1. Ba$_{2}$Ni$_{3}$ (P$\bar{3}$m1): r²SCAN+rVV10 E$_{form}$ 0.00 eV per atom
2. ZrSn(BO$_{3}$)$_{2}$ (R$\bar{3}$): r²SCAN E$_{form}$ -2.62 eV per atom